r2SCAN gives the H–O complex (H(i)–O(i)) in monoclinic HfZrO4 (No. 7) (ordered alloy, lowest-energy configuration for each charge state) (remark: not checked against measurements) a relaxation volume (charge -1, Fermi level at the valence band top) of 9.8 Å³, a relaxation volume (charge -1, Fermi level at the conduction band bottom) of 7.7 Å³, a slope of the formation energy with tensile biaxial strain in the (001) plane (charge -1, Fermi level at the valence band top) of -106 meV/% and a slope of the formation energy with tensile strain under uniaxial stress along [100] (charge -1, Fermi level at the valence band top) of -28 meV/%.

transition-state theory on rev-vdW-DF2//r²SCAN+rVV10 predicts that the reaction [C5H7O2]* + TiCl4 → Cl* + [C5H7O2]TiCl3 at a full inhibitor layer of acetylacetone (enol) (bound by Hacac + NH2* → C5H7O2* + NH3; 3.4 per nm²) on non-crystalline Si3N4 with 4.3 surface NH2 and 4.3 surface NH per square nanometer (supercell area 1.16 nm², p_gas = 10 Pa) (remark: not checked against measurements; a higher saddle may lie on the way; its edge-sharing tetrahedra may be unusually reactive; one patch of a glass that a learned potential made; the slab has a lower form; with estimated vibrations) has a Arrhenius activation energy of the reaction from the adsorbed state (250 °C) of 3.46 eV, a log10 of the rate constant of the reaction from the adsorbed state in s⁻¹ (250 °C) of -20.3, a log10 of the reverse rate constant in s⁻¹ (250 °C) of -22.6 and a log10 of the reaction probability per collision (250 °C) of -29.6.

r²SCAN ΔSCF on r²SCAN+rVV10 geometries gives an N atom (bonded to H and 2 C; donating an H bond to O) of gaseous 4-methylamino-3-penten-2-one (Hacnac) (molecule in isolation) a core-level N 1s binding energy (from the vacuum level, calibrated to one measured line) of 405.04 eV, a core-level N 1s binding-energy shift (relative to N bonded to 3 H in gaseous NH3) of -0.48 eV, an initial-state part of the N 1s shift (relative to N bonded to 3 H in gaseous NH3) of 1.27 eV and a final-state (screening) part of the N 1s shift (relative to N bonded to 3 H in gaseous NH3) of -1.75 eV.

harmonic transition-state theory on rev-vdW-DF2 predicts that the reaction TiCpCl3* + SiI3* → TiCpCl2* + SiClI3* on Si-terminated TiSi(210) (axes b < c < a) (remark: this method missed its lab check on barriers; an adsorbate has partly split; a lower path, on which other bonds change too, may exist; a much lower path may exist; further bonds break past the saddle) has a log10 of the forward rate constant in s⁻¹ (200 °C, per site at unit coverages) of 0.2, a log10 of the forward rate constant in s⁻¹ (300 °C, per site at unit coverages) of 2.3, a log10 of the forward rate constant in s⁻¹ (400 °C, per site at unit coverages) of 3.7 and a log10 of the backward rate constant in s⁻¹ (300 °C, per site at unit coverages) of 3.2.

HSE06 gives an I atom occupying a Te lattice site (I(Te)) in rhombohedral GeTe a distance from the I atom to its nearest neighbour, Ge (charge +1) of 3.03 Å and a displacement of the I atom from the lattice site (charge +1) of 0.09 Å.

r2SCAN predicts that cubic TiN (No. 225) ((001)[110] shear loading, all other σ_ij = 0) has a volume change (at 1.4% shear strain) of 0.0 %, a volume change (at 3.5% shear strain) of 0.0 %, a volume change (at 7% shear strain) of 0.0 %, a volume change (at 10.5% shear strain) of 0.0 %, a volume change (at 14% shear strain) of 0.1 % and a volume change (at 17.5% shear strain) of 0.2 %.

RPBE gives ordered Al-for-Ga substitution (1 per 4 Ga sites) in GaN (No. 186) (wurtzite, charge-neutral Ga3AlN4 supercell, space group P3m1, Al occupying entire (0001) planes, uniaxial tension along [0001], other stress components relaxed) (remark: not checked against measurements; earlier instabilities weren't tested) an ideal tensile strength (first peak of the true stress) of 28.1 GPa, an engineering tensile strain at the peak stress of 12.5 % and a change in the ideal tensile strength from the pure host's of 7.6 %.

r2SCAN gives Ni solute at the Σ9(114)[1-10] STGB in bcc W (area per solute atom of 0.85 nm²) (remark: only its sign was checked against measurements) a Rice-Wang change in the work of separation per solute atom (negative if embrittling) (solute at its most stable site on either fracture surface) of -0.48 eV and a change in the work of separation per area (solute at its most stable site on either fracture surface) of -0.09 J/m².

CCSD(T)//ωB97X-D3(BJ) predicts that the gas-phase dissociative electron attachment e⁻ + AsH2(OEt) → AsH(OEt)⁻ + H (remark: not checked against measurements) has a thermochemical threshold energy at 0 K of 1.92 eV.

optB88-vdW on rev-vdW-DF2 geometries predicts that an ordered monolayer of the aminosilane C12H29NSi (O-H* + R-SiMe2(NMe2) → O-SiMe2R* + HNMe2, R = octyl) on (101)-oriented α-cristobalite SiO2 with 4.9 × 10¹⁴ single ≡Si-OH groups per cm² (2.45 × 10¹⁴ molecules/cm², 2 per cell) (remark: this kind of calculation missed its lab check; such changes were mostly too negative) has a change in work function on coating (the step in the vacuum level, with no band bending) of -0.76 eV.

r2SCAN gives an O atom (bonded to 1 In and 2 Ga; 3.12 Å from the defect) at an O vacancy (charge 0; the missing O was bonded to 2 In and 1 Ga; nearest metals Ga at 1.5 Å, In at 1.7 Å, In at 2.7 Å, Ga at 3.1 Å and Ga at 3.2 Å) in amorphous In-Ga oxide (In:Ga = 1:1) (remark: not checked against measurements; a learned potential made the glass; with the core hole its sign may differ) an initial-state O 1s binding-energy shift (relative to its element's mean in the defect-free film) of 0.29 eV and an initial-state O 1s binding-energy shift (relative to the same atom without the defect) of 0.23 eV.

B2GP-PLYP-D3(BJ)//ωB97X-D3(BJ) gives gaseous ZnMeI (name: iodo(methyl)zinc) (remark: not checked against measurements; probably a little low, as the bonds to iodine come out too short) an anion vertical detachment energy of 1.35 eV.

PW6B95-D3(BJ)//ωB97X-D3(BJ) gives the gas-phase ligand exchange MoF6 + BCl3 → MoClF5 + BCl2F (remark: not checked against measurements) a transition-state enthalpy at 298 K (relative to the separated reactants, singlet path, step 1 of 2) of 63.1 kJ/mol.

r²SCAN+rVV10 gives the reaction H* + H* → H2(g) (recombinative desorption) at the two atoms of one dimer (Si-H and Si-H) on Si(001)-2×1 surface with a single subsurface Ge atom beneath the reactive site, otherwise clean (2.36 nm² slab cell) a zero-point correction to the activation barrier of -0.11 eV and a zero-point correction to the reaction energy (to the separated products) of -0.16 eV.

harmonic transition-state theory on rev-vdW-DF2 predicts that the surface reaction RhI* → Rh* + I* on the Al/Rh-terminated RhAl(110) surface (remark: this method missed its lab check on barriers) has a log10 of the forward rate constant in s⁻¹ (200 °C) of 8.4, a log10 of the forward rate constant in s⁻¹ (300 °C) of 9.1, a log10 of the forward rate constant in s⁻¹ (400 °C) of 9.6 and a log10 of the backward rate constant in s⁻¹ (300 °C, per site at unit coverages) of 10.1.

r²SCAN+rVV10 predicts that a full inhibitor layer of methanethiol (bound by MeSH → CH3S* + ½ H2) on bare Ru(0001) (1.57 nm² cell, 6.3 molecules per nm²) has a work function of 3.05 eV.

harmonic transition-state theory on rev-vdW-DF2 predicts that AlH(CH3)I(ads) → AlHI(ads) + CH3(ads) on Al3Ta(110) with Al termination (remark: this method missed its lab check on barriers; the saddle has no imaginary mode on a rigid slab) has a log10 of the forward rate constant in s⁻¹ (200 °C) of 3.3, a log10 of the forward rate constant in s⁻¹ (300 °C) of 4.8, a log10 of the forward rate constant in s⁻¹ (400 °C) of 5.9, a log10 of the backward rate constant in s⁻¹ (300 °C, per site at unit coverages) of 10.2 and a log10 of the reaction probability per collision from the gas (300 °C) of 0.0.

scalar-relativistic r²SCAN gives an isolated pair of neutral F and Rh atoms (lowest electronic state found, head-on collision, by centre-of-mass energy) (remark: not checked against measurements) a distance of closest approach (at 1000 eV) of 0.4647 Å and a distance of closest approach (at 3000 eV) of 0.3035 Å.

transition-state theory on PBE0-D3(BJ) predicts that the gas-phase reaction Ta(tBu)Cl4 → TaHCl4 + Me2C=CH2 (remark: not checked against measurements; the saddle lies below the separated products) has a log10 of the high-pressure rate constant in s⁻¹ (200 °C) of 2.3, a log10 of the high-pressure rate constant in s⁻¹ (300 °C) of 4.1 and a log10 of the high-pressure rate constant in s⁻¹ (400 °C) of 5.3.

r²SCAN+rVV10//rev-vdW-DF2 predicts that Rh(EtCp)(cod) adsorbed on Rh(111) (cod: 1,5-cyclooctadiene) (remark: the same calculation in rev-vdW-DF2 missed its lab check; the slab's lower magnetic state isn't used) has an adsorption energy (negative if bound) of -1.96 eV and a formation energy (against Rh(s), CH4(g) and H2(g)) of 14.90 eV.

RPBE on rev-vdW-DF2 geometries predicts that one Y atom on free-standing pristine monolayer 1H-NbS2 (remark: the same calculation in r2SCAN+rVV10 missed its lab check) has a binding energy (at its deepest site, against the free atom, positive if bound) of 6.40 eV and an energy relative to the free atom (at the transition state for passing through) of -1.98 eV.

LC-ωPBE-D3(BJ)/SMD//B3LYP-D4 predicts that Si–C hydrolysis (cluster: Si(NH2)3-CH2SiH3, model for: SiCN, reagent and solvent: water) (+3 explicit H2O, pure H2O, associative) (remark: this method missed its lab check) has a Gibbs energy of the reactant complex relative to the separated reactants (25 °C) of 4.1 kJ/mol, a Gibbs energy of the first transition state relative to the separated reactants (Si-O forms, 25 °C) of 71.2 kJ/mol, a Gibbs energy of the first intermediate relative to the separated reactants (adduct, 25 °C) of -12.8 kJ/mol, a Gibbs energy of the second transition state relative to the separated reactants (Si-O forms and 2 H transfers, 25 °C) of 79.4 kJ/mol, a Gibbs energy of the second intermediate relative to the separated reactants (adduct, 25 °C) of 7.8 kJ/mol and a Gibbs energy of the third transition state relative to the separated reactants (Si-C breaks and H transfer, 25 °C) of 109.9 kJ/mol.

r²SCAN+rVV10 predicts that one He atom in CH2-bridged OSG (SiCOH) with CH2 at 25% of the bridging sites (modeled as Si32C16O48H32) (transition-state structure in one cell's limiting constriction, whose centre lies 1.88 Å from the nearest atom of the undistorted network, shortest contact 2.03 Å from guest He to host H) (remark: the glass is a bond-switching model) has a Bader charge of He of -0.01 e, a largest displacement of an atom of the glass of 0.22 Å and a strain energy of the glass of 0.01 eV.

r²SCAN on r²SCAN+rVV10 geometries gives a Cl atom (bonded to Al, and to Mo of the surface; one of 2 alike) of intact adsorbed AlCl3 on Mo(110), with half a layer of O in threefold hollows (2×1) (coverage 0.89 per nm²) (remark: at best metastable, as a reacted form is lower) a Bader charge of Cl (ground state) of -0.74 e, a Bader charge of Cl (with the core hole, counting its charge) of -0.08 e, an adsorbate's gain of Bader electrons with the core hole (which overstates the charge transfer) of 0.35 and a range of the initial-state Cl 2p3/2 shifts over the like atoms (highest less lowest) of 0.07 eV.

ωB97M-V//r²SCAN+rVV10 predicts that the reaction O-H* + O-AlMe2* → (O)2AlMe* + CH4 (later ligand exchange; following O-H* + AlMe3 → O-AlMe2* + CH4; the grafted Al is bonded to one O and one OH of the surface) on amorphous InGaZnO4 surface with an OH density of 6.9 nm⁻² (1.16 nm² slab cell) (remark: r2SCAN+rVV10 missed its lab check on barriers; one patch of a glass that a learned potential made) has an activation barrier of 1.12 eV and a reverse barrier (from the adsorbed products) of 1.74 eV.

vdW-DF2 predicts that acetylacetone (enol) adsorbed on bare β-Mo2N(001) (molecular adsorbate, areal density 0.69 nm⁻²) (remark: the same calculation in r2SCAN+rVV10 missed its lab check; the surface is metastable, as it has a lower form) has an adsorption energy (negative if bound) of -1.81 eV.

r2SCAN gives an H atom (of a hydroxyl; nearest O at 1.003 and 1.68 Å; its O has In at 2.13 Å (which has 6 O), In at 2.27 Å (6 O), In at 2.30 Å (6 O)) at interstitial H (charge +1; as a hydroxyl; nearest metals In at 2.5 Å, In at 2.7 Å, In at 2.7 Å, In at 2.9 Å and In at 3.0 Å) in amorphous In-Ga oxide (In:Ga = 3:1) (remark: such values missed their lab check, which had only other elements; a learned potential made the glass; includes a lasting rearrangement of the glass) a quadrupole coupling C_Q of ²H of 0.187 MHz and a field-gradient asymmetry η of 0.05.

r2SCAN predicts that an O atom (bonded to 2 In and 2 Zn; to 1 In and 3 Zn without the defect; 3.40 Å from the defect) at interstitial H (charge -1; as H on metal; nearest metals Zn at 1.6 Å, Zn at 1.9 Å, Zn at 2.1 Å, Zn at 2.3 Å and Zn at 3.0 Å) in amorphous InGaZnO_x (In/Ga/Zn molar ratio 2/1/3) (remark: not checked against measurements; a learned potential made the glass; usually not the lowest form at this charge; without the cell's charged background, about 0.2 eV higher per unit of positive charge; with the core hole its sign may differ) has an initial-state O 1s binding-energy shift (relative to its element's mean in the defect-free film) of -0.93 eV and an initial-state O 1s binding-energy shift (relative to the same atom without the defect) of 0.09 eV.

transition-state theory on HSE06-D3(BJ)//r²SCAN+rVV10 gives the reaction O-H* + HfCp(OMe)3 → O-Hf(C5H5)(OMe)2* + MeOH (HfCp(OMe)3 = (cyclopentadienyl)trimethoxohafnium) on amorphous Ta2O5 surface with an OH density of 4.7 nm⁻² (supercell area 1.27 nm², p_gas = 10 Pa) (remark: r2SCAN+rVV10 missed its lab check on sticking probabilities; one patch of a glass that a learned potential made; the slab has a lower form; with estimated vibrations) a log10 of the reverse rate constant in s⁻¹ (250 °C) of 9.6 and a log10 of the reaction probability per collision (250 °C) of 0.0.

PBEsol gives rhombohedral Mg3Hg (No. 155) (r2SCAN-relaxed structure) a ballistic conductance per area (across the (0001) plane) of 0.443 ×10¹⁵ S/m², a ballistic conductance per area (across the (10-10) plane) of 0.465 ×10¹⁵ S/m², a ballistic conductance per area (across the (11-20) plane) of 0.459 ×10¹⁵ S/m² and a ballistic conductance per area (across the (10-11) plane) of 0.461 ×10¹⁵ S/m².

harmonic transition-state theory on r²SCAN+rVV10//rev-vdW-DF2 gives the surface reaction Si3H8* → SiH3SiH2SiH2* + H* on the Si-terminated PtSi(011) surface (axes b < a < c) (remark: the same calculation in rev-vdW-DF2 missed its lab check on barriers) a log10 of the forward rate constant in s⁻¹ (200 °C) of 10.3, a log10 of the forward rate constant in s⁻¹ (300 °C) of 10.5, a log10 of the forward rate constant in s⁻¹ (400 °C) of 10.7, a log10 of the backward rate constant in s⁻¹ (300 °C, per site at unit coverages) of -3.3 and a log10 of the reaction probability per collision from the gas (300 °C) of -1.7.

LAK on r²SCAN geometries predicts that a Ga atom (bonded to 4 O; 3.91 Å from the defect) at interstitial H (charge -1; as H on metal; nearest metals Zn at 1.7 Å, Zn at 1.8 Å, Zn at 1.9 Å, In at 3.3 Å and In at 3.3 Å) in amorphous InGaZnO_x (In/Ga/Zn molar ratio 5/1/3) (remark: such values missed their lab check; a learned potential made the glass; usually not the lowest form at this charge) has a quadrupole coupling C_Q of ⁷¹Ga of 11.4 MHz.